DFT results

monoclinic HfO2 (P21/c), interstitial Ni, charge +2, atom: Hf with 7 O at 2.06 to 2.21 Å and 1 Ni at 2.52 Å, 2.5 Å from the defect by r2SCAN ΔSCF (remark: such values missed their lab check, which had only other elements; the frozen core may make Hf's shifts 10 to 20% too large) => core-level Hf 4f binding-energy shift (relative to the perfect crystal) 0.37 eV, initial-state part of the Hf 4f shift (relative to the perfect crystal) 0.47 eV, final-state (screening) part of the Hf 4f shift (relative to the perfect crystal) -0.10 eV
TiN(001)/a-HfO$_{2}$/TiN(001) stack with 5.2 extra O atoms per nm², Hf atom (bonded to 7 O at 2.02 to 2.54 Å; 3.4 Å into the amorphous HfO2 from the electrode's outer plane) in a stack by LAK ΔSCF on r2SCAN geometries (remark: atoms' shifts narrowly missed their lab check; one small model of the interface; the stack has a lower, rebuilt form; the shift's zero is unsure by a few tenths of an eV; the frozen core made Hf's shifts 21% too large in test molecules) => core-level Hf 4f binding-energy shift (relative to the mean line 3 to 5.5 Å from the metal in the amorphous HfO2) 0.08 eV